First-principles data

formula  case  method  remark  result
hydroxylated (0001) surface of α-Al₂O₃ with a bridging OH density of 15.3 nm⁻²  reaction O-H* + Hf(NEt2)4 → O-Hf(NEt2)3* + HNEt2 (first ligand exchange), 1.37 nm² supercell  RPBE//r2SCAN+rVV10  r2SCAN+rVV10 missed its lab check on barriers; a higher saddle may lie on the way; includes a rearrangement after desorption  effective energy barrier including the desorption step (largest climb from any state to any later state) 2.87 eV
V_O near the Al₂O₃/Al₀.₂₅Ga₀.₇₅N(0001) interface  2.7 Å into amorphous Al₂O₃ from interface 1 (Ga face, (0001), of Al₀.₂₅Ga₀.₇₅N), site bonded to 4 Al  HSE  one site in one model; includes a wider rearrangement of the stack; not converged with the cell's size; a lower structure may be missing; this method missed its lab check; includes rebonding  configuration coordinate displacement ΔQ for the +2/0 transition 17.8 amu^½ Å